DFT results

- TiPt$_2$S$_3$Se$_3$ [P3m1, trigonal]: r2SCAN+D3(BJ) volume 20.5 Å³/atom
- Hf$_2$VPb [P4/mmm, tetragonal]: r2SCAN volume 20.1 Å³/atom